At the DFT (LDA) level, InAlN2 (P3m1) shows a lattice constant a of 3.277 Å, a lattice constant c of 5.402 Å, a density of 5.614 g/cm³, a mean distance to the nearest neighbour of 1.938 Å and a mean distance from Al to its 4 nearest neighbours of 1.940 Å. According to DFT-PBE, S substituting for Cl in rock-salt AgCl (Fm-3m) (1 in 16) has a lattice constant a of 5.624 Å, a mean distance from the doped site to its 6 nearest neighbours of 2.548 Å and a change in volume per atom of 0.957 %. At the DFT-PBE level, AlN (F-43m) shows a lattice constant a of 4.407 Å, a density of 3.182 g/cm³, a mean distance to the nearest neighbour of 1.908 Å and a shortest distance between two atoms of 1.908 Å. In experiments on AlN (F-43m), a = 4.38 Å (zincblende, metastable polytype). In experiments on AlN (wurtzite, P63mc), the density is 3.26 g/cm³ (300 K). At the DFT-PBE level, a two-dimensional (2D) nanosheet of CrSBr shows a lattice constant a of 3.547 Å, a lattice constant b of 4.737 Å, a mean distance to the nearest neighbour of 2.432 Å, a height between the outermost atoms of 5.657 Å and a mean distance from Cr to its 6 nearest neighbours of 2.442 Å. At the DFT-PBE level, TiSiO4 (Cmmm) shows a lattice constant a of 6.294 Å, a lattice constant b of 6.360 Å, a lattice constant c of 2.802 Å, a density of 4.143 g/cm³, a mean distance to the nearest neighbour of 1.840 Å and a shortest distance between two atoms of 1.819 Å. According to DFT-r2SCAN, ordered Sn0.25Si0.75O2 (C2) has a lattice constant a of 7.153 Å, a lattice constant b of 7.101 Å, a lattice constant c of 7.158 Å, a density of 3.023 g/cm³, a mean distance to the nearest neighbour of 1.643 Å and a β of the conventional cell of 90.28 °. According to DFT-PBEsol, a vanadium atom occupying a Nb lattice site in WC-type NbN (sublattice concentration 1/18) has a lattice constant a of 2.924 Å, a lattice constant c of 2.845 Å, a mean distance from the doped site to its 6 nearest neighbours of 2.174 Å and a change in volume per atom of -1.058 %. At the DFT-PBEsol level, Zn substituting for Ni in NiFe (R-3m) (1 in 16) shows a lattice constant a of 2.477 Å, a lattice constant c of 12.24 Å, a mean distance from the doped site to its 12 nearest neighbours of 2.508 Å and a change in volume per atom of 0.717 %. At the DFT-PBEsol level, ordered MgGe0.5Si0.5N2 (P2_1) shows a lattice constant a of 5.393 Å, a lattice constant b of 5.076 Å and a lattice constant c of 6.555 Å. At the DFT-PBE level, a Fe atom occupying a Ni lattice site (FeNi) (site 1 of 2) in Ni3PtSi8 (P4/mmm) (sublattice concentration 1/6) shows a lattice constant a of 3.866 Å, a lattice constant c of 11.23 Å, a mean distance from the doped site to its 8 nearest neighbours of 2.329 Å and a change in volume per atom of -1.249 %. At the DFT-PBEsol level, Pb2O3 (Cmcm) shows a lattice constant a of 3.342 Å, a lattice constant b of 11.07 Å, a lattice constant c of 8.157 Å, a density of 10.17 g/cm³, a mean distance to the nearest neighbour of 2.238 Å and a shortest distance between two atoms of 2.204 Å. In the lab, Pb2O3 (P21/c) shows a density of 10.05 g/cm³ (298 K). According to DFT (LDA), Ga substituting for Zn (site 1 of 2) in MgZn2S3 (P3m1) (under +1% of biaxial strain in the (0001) plane ({111} on the underlying cubic axes), 1 in 8) has a lattice constant a of 3.838 Å, a lattice constant c of 9.374 Å and a change in volume per atom of 0.736 %. According to DFT-PBEsol, ordered Cs0.5K0.5HF2 (I422) (with -1.5% equibiaxial strain applied parallel to (001)) has a lattice constant a of 5.836 Å and a lattice constant c of 7.395 Å. At the DFT-PBEsol level, Nb substituting for Ta (site 1 of 2) in LiAgTa2O6 (R3) (1 in 8) shows a lattice constant a of 5.342 Å, a lattice constant c of 13.85 Å, a mean distance from the doped site to its 6 nearest neighbours of 1.997 Å and a change in volume per atom of -0.007 %. At the PBE+D3(BJ) level, Sc3NSe3 (P-62m) shows a lattice constant a of 6.657 Å and a lattice constant c of 3.559 Å. At the DFT-PBE level, a S atom occupying an I lattice site (SI) in Na3Cl2I (P-3m1) (sublattice concentration 1/4) shows a lattice constant a of 4.135 Å, a lattice constant c of 10.41 Å, a mean distance from the doped site to its 6 nearest neighbours of 2.968 Å and a change in volume per atom of -3.682 %. At the rev-vdW-DF2 level, a Sb atom occupying a Te lattice site (SbTe) (site 1 of 6) in ordered MoS0.25Se0.25Te1.5 (Pm) (Sb doping level: 16.7%) shows a lattice constant a of 5.987 Å, a lattice constant b of 3.439 Å, a lattice constant c of 13.63 Å, a mean distance from the doped site to its 3 nearest neighbours of 2.754 Å and a change in volume per atom of -2.038 %. At the PBE+D3(BJ) level, As substituting for P (site 3 of 3) in Ga3P3H2 (R3m) (1 in 12) shows a lattice constant a of 3.876 Å, a lattice constant c of 32.13 Å, a mean distance from the doped site to its nearest neighbour of 1.521 Å and a change in volume per atom of 0.969 %. According to DFT-PBEsol, Si substituting for As in In3NPAs (P3m1) (1 in 9) has a lattice constant a of 3.964 Å, a lattice constant c of 9.982 Å, a mean distance from the doped site to its 4 nearest neighbours of 2.530 Å and a change in volume per atom of -0.285 %. According to DFT-PBEsol, ordered GaP0.5As0.5 (Cm) (-0.75% biaxial strain in the (11-20) plane ({110} of the parent cubic lattice)) has a lattice constant a of 6.743 Å, a lattice constant b of 3.939 Å and a lattice constant c of 6.745 Å. At the PBE+D3(BJ) level, As substituting for S in Pt2SSeTe2 (Pm) (25% As) shows a lattice constant a of 4.849 Å, a lattice constant b of 3.885 Å, a lattice constant c of 6.735 Å, a mean distance from the doped site to its 3 nearest neighbours of 2.557 Å and a change in volume per atom of 0.556 %. At the PBE+D3(BJ) level, SnZrSe4 (P2/m) shows a lattice constant a of 5.960 Å, a lattice constant b of 3.775 Å and a lattice constant c of 6.712 Å. At the DFT-PBE level, Al10AgCuNb2Ta2 (I4/mmm) shows a lattice constant a of 5.482 Å and a lattice constant c of 17.29 Å. At the DFT-r2SCAN level, Sb substituting for Ge in CaSiGe (R3m) (25% Sb) shows a lattice constant a of 3.933 Å, a lattice constant c of 16.04 Å, a mean distance from the doped site to its 3 nearest neighbours of 2.655 Å and a change in volume per atom of 3.118 %. According to r2SCAN+rVV10, an Al atom occupying a Sn lattice site (AlSn) (9-fold site) in ferroelectric SnPS3 (Al doping level: 25%) has a lattice constant a of 6.432 Å, a lattice constant b of 7.480 Å, a lattice constant c of 11.49 Å, a mean distance from the doped site to its 9 nearest neighbours of 2.956 Å and a change in volume per atom of 2.417 %. According to DFT-PBE, In substituting for Si (next to 6 Cu and 3 Sc) in ScCuSi (P-62m) (1 in 9) has a lattice constant a of 6.453 Å, a lattice constant c of 4.011 Å, a mean distance from the doped site to its 9 nearest neighbours of 2.730 Å and a change in volume per atom of 2.448 %. According to DFT-PBEsol, millerite (NiS) (R3m) has a lattice constant a of 9.414 Å, a lattice constant c of 3.093 Å, a density of 5.713 g/cm³, a mean distance to the nearest neighbour of 2.212 Å and a shortest distance between two atoms of 2.212 Å. In the lab, NiS (R3m) shows a = 9.62, c = 3.149 Å (millerite, 298 K, X-ray powder diffraction) and a density of 5.5 g/cm³ (millerite, given as specific gravity). At the DFT-r2SCAN level, SiGeN2O (P21) shows a lattice constant a of 5.359 Å, a lattice constant b of 4.982 Å, a lattice constant c of 5.378 Å and a β of the conventional cell of 116.7 °. According to DFT-PBEsol, a B atom occupying a C lattice site (BC) (site 3 of 7) in Nb2Ta3Ti2C7 (R3m) (B doping level: 4.76%) has a lattice constant a of 3.123 Å, a lattice constant c of 53.40 Å, a mean distance from the doped site to its 6 nearest neighbours of 2.233 Å and a change in volume per atom of 0.429 %. At the DFT-PBE level, Al9Sc9SN17 (P31m) shows a lattice constant a of 5.776 Å and a lattice constant c of 16.12 Å. According to DFT-PBE, L10 MnGa (P4/mmm) has a lattice constant a of 2.718 Å, a lattice constant c of 3.661 Å, a density of 7.657 g/cm³, a mean distance to the nearest neighbour of 2.654 Å and a shortest distance between two atoms of 2.654 Å. At the DFT-PBEsol level, ordered Zr0.5Ti0.5N (R-3m) shows a lattice constant a of 3.103 Å and a lattice constant c of 30.41 Å.